Computed values

Formula, Space group, Case, Method, ¹⁴N NQCC [MHz], Integrated spin magnetization in the atom's Voronoi volume [electrons]
wurtzite AlN, "P63mc, #186", "S_{N}–Be_{Al}, charge +1, spin 1/2, about Cs symmetry, nucleus: N with 3 Al at 1.90 Å, with the most spin", r²SCAN on HSE06 geometries, 5.34, 0.711
hexagonal BN, -, "Mg_{B}–B_{N}, at the measured lattice, charge 0, spin 1/2, about C1 symmetry, nucleus: N with 3 B at 1.44 to 1.45 Å, 3.15 Å from the atom with the most spin, mean of 2 alike", r²SCAN on HSE06 geometries, -0.06, 0.023